InGaZnO<sub>4</sub> in a low-density amorphous state at 5.53 g/cm³, O atom (bonded to 1 Ga and 2 Zn at 1.78 to 1.95 Å), defect-free, quenched sample 8 by HSE06 on r2SCAN geometries (remark: such values missed their lab check; a learned potential made the glass) -> quadrupole coupling C_Q of ¹⁷O 5.38 MHz